{"compound": "reaction cyclo[C(CH3)CH2CH2CHCH]* → MeCpH* + H* on Hf/N-terminated HfN(100)", "system": "MeCpH: 1-methylcyclopentadiene", "method": "RPBE//rev-vdW-DF2", "reaction barrier measured from the adsorbed reactant [eV]": 1.22}
{"compound": "reaction Ru(C2H5)Cp(CO)2* → RuCp(CO)2* + C2H5* on Ru(10-11)", "method": "r2SCAN+rVV10//rev-vdW-DF2", "remark": "the same calculation in rev-vdW-DF2 missed its lab check", "reaction barrier measured from the adsorbed reactant [eV]": 1.04}
{"compound": "CH2OH* → CH2* + OH* on the Si-terminated HfSi(210) surface (b < c < a)", "method": "r2SCAN+rVV10//rev-vdW-DF2", "remark": "the same calculation in rev-vdW-DF2 missed its lab check", "reaction barrier measured from the adsorbed reactant [eV]": 0.46}
{"compound": "reaction Ti(CH3)Cl3* → Ti(CH2)Cl3* + H* on Al-terminated γ-TiAl(110) precovered with 3.7 CH3CH(CH2)CH3 per nm²", "system": "1.37 nm² cell", "method": "RPBE//rev-vdW-DF2", "remark": "the layer rearranges into a higher form than its reference, and a lower one may exist; the barrier may be too high, as the path starts above the reactants' lowest state; the surface itself rearranges; may include a further rebuilding of the surface; the reactant is unbound in this method, so this means little", "reaction barrier measured from the adsorbed reactant [eV]": 0.50}
{"compound": "Ti(CH3)Cl3* → TiCl3* + CH3* on TiSi2(021) (C49, Si-term., a < c < b)", "method": "rev-vdW-DF2", "remark": "this method missed its lab check; an adsorbed state has a lower form, perhaps behind a barrier; DFT didn't follow the whole path", "reaction barrier measured from the adsorbed reactant [eV]": 0.43}
{"compound": "reaction Si2Cl6* → SiCl2SiCl3* + Cl* on Ni/Si-terminated NiSi(111) precovered with 5.2 Cl per nm²", "system": "1.16 nm² cell", "method": "rev-vdW-DF2", "remark": "this method missed its lab check on clean surfaces' barriers; the barrier may be too high, as the path starts above the reactants' lowest state; the layer rearranges into a higher form than its reference, and a lower one may exist; the search may have missed a lower arrangement of the layer", "reaction barrier measured from the adsorbed reactant [eV]": 1.54, "transition-state level on the energy profile, with the gas-phase reactant as zero [eV]": 1.07, "coverage-induced shift of the transition-state energy from its clean-surface value, both relative to the gas phase [eV]": 1.20}
{"compound": "the reaction iPr-dad* → CH3CH(CH3)NCHCNCH(CH3)CH3* + H* on Co/Si-terminated CoSi2(110)", "system": "iPr-dad: 1,4-diisopropyl-1,4-diazabutadiene", "method": "rev-vdW-DF2", "remark": "this method missed its lab check", "reaction barrier measured from the adsorbed reactant [eV]": 0.48, "transition-state level on the energy profile, with the gas-phase reactant as zero [eV]": -2.22}
{"compound": "SiH2I2* → SiH2I* + I* on the Si-terminated Mo5Si3(110) surface", "method": "rev-vdW-DF2", "remark": "this method missed its lab check; the barrier may be too low, as DFT didn't follow the whole path; it probably has a faster way to split", "reaction barrier measured from the adsorbed reactant [eV]": 0.44, "transition-state level on the energy profile, with the gas-phase reactant as zero [eV]": -1.63}
{"compound": "MoO2Br2* → MoO2Br* + Br* on Mo(321) already carrying 7.2 × 10¹⁴ CH3/cm²", "system": "1.11 nm² cell", "method": "RPBE//rev-vdW-DF2", "remark": "the layer rearranges into a higher form than its reference, and a lower one may exist; the search may have missed a lower arrangement of the layer; further bonds break past the saddle", "reaction barrier measured from the adsorbed reactant [eV]": 0.66, "transition-state level on the energy profile, with the gas-phase reactant as zero [eV]": -0.07}
{"compound": "reaction Ir(EtCp)(cod)* → Ir(EtCp)* + cod* on Ir(100)", "system": "cod: 1,5-cyclooctadiene", "method": "RPBE//rev-vdW-DF2", "remark": "only an estimate, as no saddle converged; the reactant is unbound in this method, so this means little", "reaction barrier measured from the adsorbed reactant [eV]": 3.33}
{"compound": "step in which adsorbed cyclo[CH2CH2CH2CH2CH2] gives up H to the Al-terminated ZrAl3(110) surface of the D0_23 phase, leaving cyclo[CH2CH2CH2CH2CH]*", "method": "r2SCAN+rVV10//rev-vdW-DF2", "remark": "the same calculation in rev-vdW-DF2 missed its lab check", "reaction barrier measured from the adsorbed reactant [eV]": 1.29, "transition-state level on the energy profile, with the gas-phase reactant as zero [eV]": 0.91}
{"compound": "N,N'-dimethylacetamidinate detachment from adsorbed Al(Me-amd)(CH3)2 on cobalt (0001), leaving Al(CH3)2* and Me-amd*", "system": "Me-amd: N,N'-dimethylacetamidinate", "method": "r2SCAN+rVV10//rev-vdW-DF2", "remark": "the same calculation in rev-vdW-DF2 missed its lab check", "reaction barrier measured from the adsorbed reactant [eV]": 0.27, "transition-state level on the energy profile, with the gas-phase reactant as zero [eV]": -1.62}
{"compound": "reaction Rh(CO)2* → Rh(CO)* + CO* on Al/Rh-terminated RhAl(110) precovered with 5.9 Al(CH3) per nm²", "system": "1.01 nm² cell", "method": "rev-vdW-DF2", "remark": "this method missed its lab check on clean surfaces' barriers; the saddle has no imaginary mode on a rigid slab", "reaction barrier measured from the adsorbed reactant [eV]": 0.50, "coverage-induced shift of the transition-state energy from its clean-surface value, both relative to the gas phase [eV]": -0.21}
{"compound": "the reaction CHCHCCHCHCHC* → CCHCHCHC* + C2H2* on Pt(111)", "method": "r2SCAN+rVV10//rev-vdW-DF2", "remark": "the same calculation in rev-vdW-DF2 missed its lab check", "reaction barrier measured from the adsorbed reactant [eV]": 1.47}
{"compound": "elementary step SiHI2* → SiI2* + H* on the Si-terminated (110) surface of Mo3Si at a preadsorbed Si coverage of 11.8 nm⁻²", "system": "1.35 nm² cell", "method": "RPBE//rev-vdW-DF2", "reaction barrier measured from the adsorbed reactant [eV]": 0.71, "coverage-induced shift of the transition-state energy from its clean-surface value, both relative to the gas phase [eV]": 0.89}
{"compound": "elementary step AlH(CH3)2* → Al(CH3)2* + H* on the Al-terminated (110) surface of Al3Ti at a preadsorbed Al coverage of 17.1 nm⁻²", "system": "1.4 nm² cell", "method": "RPBE//rev-vdW-DF2", "reaction barrier measured from the adsorbed reactant [eV]": 0.53, "reverse E_a relative to isolated adsorbed products [eV]": 0.24, "transition-state level on the energy profile, with the gas-phase reactant as zero [eV]": -0.11, "coverage-induced shift of the transition-state energy from its clean-surface value, both relative to the gas phase [eV]": 0.31}
{"compound": "reaction AlH(CH3)2* → AlH(CH3)* + CH3* on Al-terminated RuAl(100) precovered with 2.5 (EtCp) per nm²", "system": "1.61 nm² cell", "method": "rev-vdW-DF2", "remark": "this method missed its lab check on clean surfaces' barriers; the layer rearranges into a higher form than its reference, and a lower one may exist; the barrier may be too high, as the path starts above the reactants' lowest state; the search may have missed a lower arrangement of the layer; the barrier may be too low, as DFT didn't follow the whole path", "reaction barrier measured from the adsorbed reactant [eV]": 1.57, "reverse E_a relative to isolated adsorbed products [eV]": 1.34}
{"compound": "reaction Al(Me-amd)I* → Al(Me-amd)* + I* on Al/Cu-terminated η2-CuAl(001) (axes b < c < a)", "system": "Me-amd: N,N'-dimethylacetamidinate", "method": "optB88-vdW//rev-vdW-DF2", "remark": "the same calculation in rev-vdW-DF2 missed its lab check; the saddle has no imaginary mode on a rigid slab; the top lies below the separated reactants or products", "reaction barrier measured from the adsorbed reactant [eV]": 0.55}
{"compound": "decomposition of chemisorbed or physisorbed CH2C to surface-bound CHC and H on Si/Ti-terminated Ti5Si3(0001)", "method": "RPBE//rev-vdW-DF2", "remark": "the program warned about an electronic state; an adsorbed atom has sunk below the surface", "reaction barrier measured from the adsorbed reactant [eV]": 0.09}
{"compound": "the reaction CH2NH2* → CH2NH* + H* on Al-terminated NiAl(100)", "method": "RPBE//rev-vdW-DF2", "reaction barrier measured from the adsorbed reactant [eV]": 1.03}
{"compound": "Cl loss from SiH3Cl* to give SiH3* and Cl* on the Si-terminated (112) facet of tetragonal-phase WSi2 already carrying 6.4 Br adatoms per nm²", "system": "1.24 nm² cell", "method": "optB88-vdW//rev-vdW-DF2", "remark": "the same calculation in rev-vdW-DF2 missed its lab check on clean surfaces' barriers; the surface itself rearranges; the layer has a lower arrangement that the search missed; the layer rearranges into a higher form than its reference, and a lower one may exist", "reaction barrier measured from the adsorbed reactant [eV]": 1.81}
{"compound": "the reaction Al(N(CH3)2)* → Al* + N(CH3)2* on Al-terminated Ni2Al3(10-11)", "method": "optB88-vdW//rev-vdW-DF2", "remark": "the same calculation in rev-vdW-DF2 missed its lab check", "reaction barrier measured from the adsorbed reactant [eV]": 0.71}
{"compound": "Rh(CO)* → Rh* + CO* on the Rh(100) surface", "method": "rev-vdW-DF2", "remark": "this method missed its lab check", "reaction barrier measured from the adsorbed reactant [eV]": 0.23}
{"compound": "reaction MoCl5* → MoCl4* + Cl* on Si-terminated tetragonal MoSi2(112) precovered with 3.2 N(CH3)2 per nm²", "system": "1.24 nm² cell", "method": "optB88-vdW//rev-vdW-DF2", "remark": "the same calculation in rev-vdW-DF2 missed its lab check on clean surfaces' barriers", "reaction barrier measured from the adsorbed reactant [eV]": 0.32, "transition-state level on the energy profile, with the gas-phase reactant as zero [eV]": -2.24, "coverage-induced shift of the transition-state energy from its clean-surface value, both relative to the gas phase [eV]": 1.19}
{"compound": "reaction NiCp(NO)* → Ni(cyclo[CCHCHCHCH])(NO)* + H* on Ni-terminated δ-Ni2Si(100) (axes b < a < c) precovered with 4.8 I per nm²", "system": "1.05 nm² cell", "method": "optB88-vdW//rev-vdW-DF2", "remark": "the same calculation in rev-vdW-DF2 missed its lab check on clean surfaces' barriers", "reaction barrier measured from the adsorbed reactant [eV]": 1.31, "transition-state level on the energy profile, with the gas-phase reactant as zero [eV]": -0.20}
{"compound": "reaction PtCl2(CO)2* → PtCl(CO)2* + Cl* on Si-terminated PtSi(011) (axes b < a < c) precovered with 5.7 Cl per nm²", "system": "1.58 nm² cell", "method": "r2SCAN+rVV10//rev-vdW-DF2", "remark": "the same calculation in rev-vdW-DF2 missed its lab check on clean surfaces' barriers; the saddle has no imaginary mode on a rigid slab; the surface itself rearranges; the saddle is mainly another motion than the bond's breaking", "reaction barrier measured from the adsorbed reactant [eV]": 1.62, "transition-state level on the energy profile, with the gas-phase reactant as zero [eV]": 1.11}
{"compound": "reaction Ta(HN(CH3)2)(N(CH3)2)4(NH)* → Ta(N(CH3)2)4(NH)* + HN(CH3)2* on N-terminated ε-TaN(10-11)", "method": "optB88-vdW//rev-vdW-DF2", "remark": "the same calculation in rev-vdW-DF2 missed its lab check", "reaction barrier measured from the adsorbed reactant [eV]": 0.16}
{"compound": "cleavage of CH3CH2CH2CH3* into CH3CH2CH2CH2* and H* on the Al/Cu-terminated (101) surface of θ-phase CuAl2", "method": "rev-vdW-DF2", "remark": "this method missed its lab check", "reaction barrier measured from the adsorbed reactant [eV]": 1.58, "transition-state level on the energy profile, with the gas-phase reactant as zero [eV]": 1.24}
{"compound": "reaction Ru(chd)(CO)* → Ru(chd)* + CO* on Ru/Si-terminated CsCl-type RuSi(110) precovered with 14.4 Si per nm²", "system": "0.97 nm² cell, chd: 1,3-cyclohexadiene", "method": "r2SCAN+rVV10//rev-vdW-DF2", "remark": "the same calculation in rev-vdW-DF2 missed its lab check on clean surfaces' barriers; the surface itself rearranges; the saddle has no imaginary mode on a rigid slab", "reaction barrier measured from the adsorbed reactant [eV]": 1.11}
{"compound": "Mo(NH)(PF3)2_ads → Mo(NH)(PF3)_ads + PF3_ads on Mo2N(001) (β phase, Mo/N surface termination)", "method": "r2SCAN+rVV10//rev-vdW-DF2", "remark": "the same calculation in rev-vdW-DF2 missed its lab check; only an estimate, as no saddle converged", "reaction barrier measured from the adsorbed reactant [eV]": 0.51}
{"compound": "HF* → F* + H* on IrAl(110) (Al/Ir-terminated) with 11.7 F/nm² preadsorbed", "system": "1.02 nm² cell", "method": "rev-vdW-DF2", "remark": "this method missed its lab check on clean surfaces' barriers; the surface itself rearranges; the layer rearranges into a lower form than its reference; the layer has a lower arrangement that the search missed; counts from the reactant's rearranged layer; the top may be too high, as its layer is in a higher form than the reactant's; may include a further rebuilding of the surface", "reaction barrier measured from the adsorbed reactant [eV]": 0.64}
{"compound": "dissociation of adsorbed Si2H6 into 2 SiH3* on Si-terminated NbSi2(10-12) precovered with 3.9 N(CH3)2 nm⁻²", "system": "1.53 nm² cell", "method": "RPBE//rev-vdW-DF2", "remark": "the layer rearranges into a higher form than its reference, and a lower one may exist; an adsorbed state may be short-lived; an earlier saddle may be higher; the reactant is unbound in this method, so this means little", "reaction barrier measured from the adsorbed reactant [eV]": 0.46}